At the DFT (PBEsol) level, Na$_{2}$LiMnH$_{6}$ (space group P$\bar{3}$m1) shows a total magnetic moment per atom of 0.20 μB per atom.